Calculated properties

Task: estimate the DD-r²SCAN result for Cu on Hf's site in monoclinic HfO2 (P21/c) (net spin 2 μB at charge -1 and 1 μB at charge -2, in a metastable form at charge -2) (remark: the spin is unsure).
Answer: mass-weighted displacement ΔQ between the charge states (-1/-2) 2.08 amu^½ Å and largest displacement of an atom between the charge states (-1/-2) 0.16 Å